Calculated properties

crystal, system, theory, remark, mean bond length of Sn [Å]
"(Si, Sn) co-doped monoclinic ZrO2 (P21/c) with 6.25% Si and 6.25% Sn on the cation sites", "stress-free, one quasi-random Zr28Si2Sn2O64 cell", r²SCAN+rVV10, the monoclinic phase is strongly distorted; a more distorted form of the stress-free monoclinic phase is lower, 2.090